Relaxed structures from a DFT study of an O vacancy near the interface of Al2O3 on Si(001)

They can include metastable forms and reference structures, such as a clean host or a free molecule. Learned potentials proposed many of the starting structures, and made any amorphous part.

A periodic cell (Al108H8O185Si208), relaxed in HSE06:
509
Lattice="10.8885 10.8885 0 -10.8885 10.8885 0 0.0498 0.3116 31.9149" pbc="T T T"
O 1.041 3.818 0.057
O 3.953 7.065 0.106
O 1.399 15.063 0.127
O -6.861 6.926 0.187
Si 5.037 5.909 0.526
Si -4.959 10.435 0.522
Si 5.922 10.406 0.543
Si -2.563 13.471 0.541
Si 0.034 5.186 0.598
Si -5.766 5.791 0.601
Si -7.87 8.145 0.597
Si 0.224 16.161 0.571
Si -0.603 0.823 0.74
Si 2.946 8.195 0.734
Si -3.245 8.75 0.666
Si 7.659 8.76 0.693
Si -0.248 11.338 0.684
Si 8.372 13.25 0.682
Si 2.511 14.013 0.768
Si 2.354 2.985 0.893
Si 1.31 6.851 1.806
Si 9.453 9.758 1.826
Si -4.071 12.228 1.836
Si 1.341 17.853 1.803
Si 3.977 4.307 1.929
Si -4.152 6.958 1.887
Si 6.713 6.961 1.87
Si -6.72 9.657 1.932
Si -1.46 9.684 1.871
Si 6.724 12.211 1.915
Si -1.391 15.057 1.879
Si -1.484 4.088 1.977
Si 4.213 9.626 2.021
Si 1.352 12.405 2.019
Si 4.051 15.169 2.046
Si 1.161 1.486 2.182
Si -5.473 13.704 3.13
Si -0.045 19.219 3.136
Si -2.78 5.582 3.231
Si -0.044 8.26 3.157
Si 5.418 13.685 3.244
Si -2.763 16.467 3.175
Si 2.644 5.618 3.34
Si -8.168 10.989 3.263
Si -2.743 11.014 3.345
Si 2.765 11 3.272
Si -0.071 13.743 3.341
Si 2.65 16.544 3.318
Si -5.467 8.274 3.35
Si 5.469 8.254 3.406
Si 8.14 11.007 3.353
Si -0.109 2.91 3.49
Si -4.121 15.083 4.532
Si -1.391 17.847 4.543
Si -4.12 4.195 4.599
Si -1.4 6.943 4.59
Si -9.558 9.623 4.583
Si 1.339 9.622 4.554
Si -6.821 12.396 4.586
Si 1.315 15.133 4.649
Si 1.321 4.267 4.73
Si 4.039 6.936 4.691
Si -6.855 6.952 4.69
Si -4.096 9.635 4.684
Si 6.822 9.635 4.722
Si -1.395 12.377 4.692
Si 4.061 12.386 4.656
Si 9.448 12.373 4.748
Si 0 0.109 5.983
Si -2.787 2.88 6.041
Si 2.714 2.852 5.989
Si 5.431 5.539 5.961
Si -5.472 5.557 5.978
Si -0.043 5.635 6.03
Si -8.215 8.312 6.01
Si -2.725 8.283 6.011
Si 2.678 8.313 6
Si 8.19 8.269 6.017
Si -5.47 11.04 5.986
Si 0.003 10.99 5.962
Si 5.427 11.025 6.021
Si -2.777 13.766 5.979
Si 2.687 13.753 5.99
Si -0.048 16.502 5.971
Si 1.352 1.48 7.344
Si 4.08 4.207 7.338
Si -4.103 6.915 7.346
Si 6.794 6.905 7.335
Si -6.838 9.674 7.347
Si -1.353 9.658 7.342
Si 1.34 12.367 7.338
Si -1.397 15.124 7.33
Si 4.06 15.103 7.341
Si -1.39 4.237 7.367
Si 1.339 6.97 7.383
Si 9.546 9.65 7.356
Si 4.052 9.661 7.356
Si -4.107 12.395 7.356
Si 6.77 12.392 7.395
Si 1.33 17.832 7.361
Si -0.016 2.851 8.7
Si -2.736 5.589 8.73
Si 2.729 5.579 8.695
Si -5.46 8.302 8.693
Si -0.007 8.334 8.731
Si 5.434 8.289 8.692
Si -8.185 11.019 8.721
Si -2.712 11.029 8.694
Si 2.699 11.02 8.715
Si 8.181 11.02 8.705
Si -0.032 13.74 8.684
Si -5.461 13.761 8.713
Si 5.408 13.767 8.722
Si -2.731 16.468 8.718
Si 2.716 16.466 8.7
Si 0 19.203 8.728
Si 1.357 4.218 10.038
Si 6.819 9.65 10.045
Si -4.07 9.658 10.041
Si -6.816 12.388 10.045
Si 4.063 12.385 10.048
Si 1.347 15.099 10.034
Si -1.363 1.493 10.094
Si -4.093 4.221 10.074
Si -6.803 6.931 10.07
Si 4.093 6.926 10.072
Si -1.371 6.976 10.062
Si -9.539 9.664 10.101
Si 1.345 9.675 10.102
Si -1.369 12.385 10.089
Si -4.084 15.107 10.071
Si -1.372 17.856 10.059
Si 2.704 2.842 11.395
Si -5.397 5.606 11.447
Si 0.004 5.609 11.373
Si 5.499 5.604 11.446
Si -2.719 8.318 11.445
Si 2.721 8.287 11.419
Si 8.169 8.311 11.448
Si -5.407 11.059 11.369
Si 5.478 11.055 11.367
Si -2.751 13.741 11.444
Si 2.694 13.724 11.394
Si 8.133 13.739 11.44
Si 0.004 16.493 11.372
Si 2.722 19.176 11.428
Si -0.012 11.028 11.482
Si 10.878 11.02 11.483
Si -1.39 4.285 12.701
Si -6.741 9.68 12.675
Si 4.147 9.674 12.672
Si -6.762 15.061 12.693
Si 4.121 15.054 12.688
Si -1.381 15.171 12.706
Si 1.367 1.512 12.815
Si 1.345 6.929 12.78
Si -4.095 12.368 12.834
Si 1.368 12.396 12.821
Si 6.793 12.362 12.834
Si 1.345 17.812 12.784
Si -4.023 6.958 12.854
Si -1.402 9.677 12.85
Si 9.487 9.671 12.855
Si -4.021 17.844 12.86
Si 2.795 5.521 14.005
Si 2.794 16.4 14.005
Si -0.085 2.941 14.052
Si -5.389 8.421 14.102
Si 5.494 8.417 14.107
Si -8.059 10.991 14.064
Si 2.829 10.976 14.066
Si -0.072 13.829 14.057
Si -2.644 5.566 14.226
Si -0.042 8.273 14.165
Si 5.415 13.746 14.164
Si -5.467 13.755 14.164
Si -2.633 16.457 14.225
Si -0.038 19.16 14.171
Si -2.763 11.038 14.269
Si 8.118 11.029 14.275
Si 1.41 4.192 15.346
Si -6.758 6.959 15.251
Si 4.124 6.964 15.266
Si -9.471 9.668 15.365
Si 1.413 9.657 15.369
Si 1.424 15.065 15.36
Si -1.42 1.651 15.511
Si -1.406 12.54 15.509
Si -4.072 15.084 15.519
Si 6.8 15.08 15.524
Si 4.086 12.343 15.555
Si -6.811 12.369 15.552
Si -1.315 6.935 15.68
Si -4.137 9.686 15.703
Si 6.748 9.671 15.717
Si -1.305 17.817 15.687
Si 0.439 0.605 16.4
Si 0.441 11.483 16.409
Si 2.125 2.292 16.547
Si -5.216 5.905 16.642
Si 5.681 5.899 16.634
Si 2.649 8.126 16.629
Si 2.146 13.156 16.558
Si 2.666 19.022 16.605
Si 0.495 5.797 16.758
Si 0.52 16.688 16.756
Si -2.933 8.105 17.021
Si -2.931 13.628 17.022
Si 7.928 13.614 17.027
Si -2.923 18.981 17.03
Si -5.289 11.334 17.066
Si 5.59 11.308 17.101
O 1.559 17.911 17.138
O 1.548 7.007 17.177
O -4.061 6.917 17.273
O -4.044 17.781 17.292
O -3.915 12.283 17.485
O 6.962 12.261 17.504
H 4.892 5.338 17.746
H 0.132 0.339 17.837
O -7.287 8.703 17.777
O 3.572 8.721 17.797
H 0.123 11.192 17.834
H 4.894 16.25 17.772
O 2.133 2.376 18.207
O 0.412 5.03 18.202
O 2.212 13.234 18.221
O 0.479 15.925 18.206
O -2.637 3.357 18.449
O -2.387 8.757 18.39
O 8.525 8.755 18.387
O -2.586 14.248 18.447
O -5.674 11.275 18.698
O 5.209 11.25 18.738
Al 1.1 14.506 19.243
Al 1.065 3.635 19.261
O -9.37 10.037 19.264
O 1.502 10.045 19.289
Al -9.272 11.75 19.273
Al 1.661 11.746 19.295
Al -7.146 8.266 19.436
Al -3.844 11.799 19.377
Al 7.049 11.775 19.405
Al 3.754 8.29 19.457
O 2.507 4.695 19.567
O -5.453 7.605 19.622
O 5.463 7.654 19.569
O -2.087 11.505 19.585
O 8.807 11.505 19.604
O 2.541 15.533 19.616
Al 1.176 6.074 19.709
O 0.382 12.932 19.683
O 0.373 2.053 19.756
O -2.954 5.628 19.838
O -5.459 15.643 19.791
O 5.469 15.562 19.835
O -2.93 16.518 19.848
Al 1.189 16.923 19.753
Al 8.681 9.639 19.927
Al -2.238 9.655 19.92
Al -4.613 6.153 20.048
O 2.262 7.495 19.999
Al -4.591 17.082 19.981
O 2.27 18.352 19.977
Al -3.27 3.78 20.123
O -0.19 7.229 20.061
Al -3.214 14.681 20.125
O -0.166 18.091 20.088
O -3.978 10.197 20.299
O 6.939 10.164 20.308
O -4.281 13.209 20.28
O 6.589 13.172 20.322
Al 0.883 19.669 20.332
Al 0.867 8.796 20.355
Al -6.425 11.108 20.367
Al 4.507 11.093 20.446
O -7.948 11.974 20.438
Al 3.922 4.474 20.538
O 2.95 11.929 20.513
O 0.304 4.717 20.571
Al -1.025 12.481 20.616
Al 3.953 15.28 20.586
O 0.302 15.545 20.557
Al -1.058 1.604 20.662
Al -1.773 6.677 20.654
O -6.593 9.42 20.659
O 4.322 9.398 20.724
Al -1.728 17.523 20.707
O -0.72 9.631 20.812
O -0.674 20.548 20.799
Al -4.862 8.746 20.946
Al 6.076 8.706 20.979
O -1.829 3.148 21.118
O -2.817 8.139 21.066
O -1.792 14.01 21.144
O -2.75 19.009 21.081
O -6.698 13.966 21.561
O 6.149 6.684 21.735
O 4.174 13.898 21.662
O -4.733 6.586 21.795
O -5.676 11.652 21.893
O 3.444 5.536 21.986
O 5.296 11.606 21.958
O -0.242 11.816 22.032
Al -7.97 12.804 22.005
Al -5.011 13.414 22.015
O -3.923 14.967 22.017
O 3.473 16.354 22.005
O -0.333 0.944 22.135
Al -0.446 4.574 22.124
O 1.384 9.213 22.117
Al 2.846 12.766 22.071
Al 5.905 13.372 22.088
O 6.963 14.946 22.075
Al -0.406 15.304 22.134
O 1.422 20.062 22.069
O -1.801 5.771 22.205
O -1.765 16.559 22.223
O 1.644 3.167 22.324
O 1.569 13.973 22.398
Al -0.236 10.046 22.523
Al -0.174 20.902 22.524
Al 4.698 6.518 22.699
O -4.694 9.158 22.71
O 6.317 9.152 22.747
Al -6.18 6.439 22.757
Al -2.504 3.148 22.943
Al -2.687 8.462 22.869
Al -4.241 10.948 22.893
O -3.528 12.573 22.877
O 7.447 12.565 22.909
Al -2.544 14.01 22.942
Al -2.618 19.338 22.891
Al 2.216 4.7 22.967
O 0.761 5.672 23.046
Al 6.772 10.935 22.95
Al 2.238 15.501 22.97
O 0.791 16.466 22.989
Al -3.624 5.585 23.099
Al -3.619 16.479 23.073
O -0.833 19.138 23.125
O 4.039 8.011 23.248
O -0.898 8.344 23.202
O -8.722 11.803 23.209
Al 0.553 1.988 23.343
O -0.747 3.283 23.344
O -6.867 7.922 23.257
O -2.575 10.222 23.264
O 8.466 10.208 23.323
O 2.201 11.728 23.328
Al -8.435 8.704 23.365
Al 2.479 8.818 23.396
O -0.801 14.044 23.432
Al 0.442 12.672 23.523
O -3.258 7.186 23.946
O -5.636 13.629 23.91
O -5.357 16.485 23.904
Al 0.063 17.826 23.895
Al 0.054 7.054 23.951
O 5.389 13.63 23.996
O 5.541 16.464 24.015
O -3.169 18.034 23.957
O -0.194 10.857 24.245
O -2.846 4.389 24.317
Al -5.941 9.197 24.26
Al 5.058 9.188 24.282
O -2.951 15.219 24.295
O 0.091 21.476 24.298
O 3.06 15.026 24.44
O 3.016 4.186 24.454
O -5.162 10.836 24.482
O 5.804 10.832 24.512
O 1.525 18.651 24.537
O 1.51 7.893 24.559
O -7.7 9.767 24.595
Al -6.078 15.133 24.649
O 3.259 9.765 24.748
Al 4.82 15.092 24.727
Al -1.792 10.471 24.843
Al 9.327 10.404 24.892
Al -8.924 11.226 24.963
Al -5.88 12.311 25.022
O 1.005 2.104 25.111
Al 2.245 11.364 25.093
Al 5.202 12.324 25.121
O -0.572 16.877 25.228
O 1.132 12.95 25.278
O -0.612 6.216 25.352
Al -1.969 5.091 25.649
Al -3.552 7.686 25.614
O 5.826 8.314 25.629
O -7.523 12.36 25.56
Al -2.006 15.92 25.561
Al 2.359 3.019 25.72
O -5.234 8.345 25.711
O -2.404 9.041 25.731
O 3.555 12.476 25.675
Al -3.368 18.594 25.655
O -2.121 19.858 25.744
Al 2.423 14.023 25.85
Al 2.075 8.534 26.166
O 8.574 11.4 26.179
O -2.387 11.477 26.194
Al 1.944 19.268 26.197
O 1.484 10.301 26.426
O -6.194 15.417 26.403
O -3.161 6.157 26.463
O -9.343 10.145 26.497
O -5.028 12.973 26.459
O 4.576 15.23 26.51
O -3.024 17.034 26.477
O 1.921 5.045 26.636
O 5.993 12.912 26.602
O 1.943 15.741 26.61
O 3.559 7.56 26.693
O -1.005 15.067 26.784
Al 0.314 16.506 26.807
O -0.925 4.3 26.872
Al 3.546 5.834 26.932
Al 0.319 5.875 26.894
O 3.457 18.341 26.879
O 0.682 18.261 26.97
O 0.814 7.661 27.131
Al -3.586 12.294 27.132
Al 3.485 16.577 27.119
Al 7.492 12.279 27.218
Al 5.327 8.204 27.41
Al -2.709 9.783 27.36
Al 8.338 9.818 27.371
Al -5.718 8.137 27.514
O -7.947 13.904 27.497
O 7.332 8.365 27.643
Al -6.041 13.939 27.594
Al 0.428 10.897 27.732
O 2.814 13.736 27.711
Al 4.83 13.738 27.714
O -3.757 8.356 27.788
O 0.157 1.56 27.927
O -0.976 9.79 27.915
Al -0.922 2.897 27.995
Al -10.214 10.743 28.008
Al -1.22 13.874 28.014
O -3.966 10.906 28.15
O -0.907 20.667 28.059
Al -3.281 6.627 28.198
O -2.933 13.525 28.171
O 8.214 13.519 28.181
Al -3.166 17.571 28.199
O -5.257 6.548 28.333
O 5.799 6.66 28.286
O 7.14 10.938 28.278
O -0.255 12.433 28.334
Al -0.152 19.063 28.299
Al -0.252 8.208 28.441
O 4.769 9.492 28.367
Al 2.014 4.479 28.499
O -1.491 6.998 28.525
O -6.444 9.439 28.647
O 0.529 16.097 28.623
O 0.581 5.486 28.674
O 3.458 5.461 28.703
O -6.341 12.412 28.724
O -1.388 17.924 28.711
O 4.487 12.262 28.81
Al -8.09 12.704 28.828
Al 1.94 15.062 28.768
O 1.81 10.959 28.945
O -5.201 14.796 28.907
O 3.398 16.088 28.877
O 1.283 19.797 28.892
O -8.728 11.155 29.047
Al 2.754 12.428 28.954
O 5.777 14.622 28.962
Al 5.539 10.79 29.153
Al -5.458 10.907 29.151
O -2.879 5.243 29.295
O -2.826 16.144 29.255
Al 5.081 5.518 29.382
Al -8.129 9.541 29.485
Al 7.497 14.471 29.544
Al -3.549 14.583 29.519
Al 5.095 16.193 29.469
O -0.78 3.643 29.639
Al -1.034 5.507 29.554
Al -1.005 16.345 29.621
O 1.952 3.124 29.683
O -0.973 14.415 29.695
O 1.677 13.604 29.849
O 0.497 8.657 29.872
Al 0.001 12.992 30.172
Al 1.375 9.975 30.386
Al 0.477 2.943 30.618
O 5.666 10.912 30.886
O -5.235 10.952 30.857
O 0.397 11.369 31.045
O -5.362 16.487 31.028
O 7.821 13.875 31.121
O -3.373 14.079 31.141
O 5.57 16.329 31.102
O 0.126 1.356 31.174
O -0.646 5.98 31.186
H -2.793 8.677 31.195
H 8.079 8.685 31.213
O -8.106 9.254 31.159
O -0.488 16.939 31.16
O 2.531 9.582 31.549
H 3.35 13.676 31.602
H -7.806 13.434 31.719
O -1.147 12.878 31.895
